Calculated properties

crystal  space group  system  functional  remark  result
AuCu5Sn6 intermetallic  R-3  In_Sn, substitution level 1/12  optB88-vdW  doubtful: it includes the strain energy of another functional's geometry  substitution energy -0.2 eV
BaSrMgPd intermetallic  R3m  (11-20) facet, 11.4 Å thin film  hybrid DFT (HSE06)  -  computed band gap 0.0 eV